r²SCAN gives orthorhombic AlBN₂ in Pmc2₁ a cell volume per atom of 9.6 Å³ per atom.
r²SCAN predicts that YHfGe2N5 in P21/c has a cell volume per atom of 14.2 Å³ per atom.
r²SCAN predicts that monoclinic Ru₃O₄ in P2/m has a cell volume per atom of 11.0 Å³ per atom.
r2SCAN+rVV10 gives MgSb2S4 in C2/m a cell volume per atom of 25.8 Å³ per atom.
r²SCAN gives SrCa2In2N4 in P21/m a cell volume per atom of 17.0 Å³ per atom.
r²SCAN gives HfZr2C in Cm (no spin) a cell volume per atom of 18.5 Å³ per atom.
r²SCAN gives orthorhombic MgNb₂O₄ in Pbcm a cell volume per atom of 11.2 Å³ per atom.
r²SCAN gives tetragonal Ba₃Ca₂O₅ in P4 a cell volume per atom of 19.1 Å³ per atom.